First-principles data

Calculations on Sn3BaS6 in P2_1/m, #11 with HSE06 yield a computed direct band gap of 1.44 eV, a computed Eg^SOC of 1.14 eV and a computed lowest direct bandgap including spin-orbit interaction of 1.44 eV.

With r2SCAN, we obtain for Tc2Y5O12 in C2/m, #12 a computed direct band gap of 0.21 eV.

With HSE06, we obtain for Tl2NaKCl8 in I-4, #82 a computed direct band gap of 3.46 eV, a computed Eg^SOC of 3.45 eV and a computed lowest direct bandgap including spin-orbit interaction of 3.45 eV.

With HSE06, we obtain for HgBr2·H2O in Cmc2_1, #36 a computed direct band gap of 3.29 eV, a computed Eg^SOC of 3.19 eV and a computed lowest direct bandgap including spin-orbit interaction of 3.28 eV.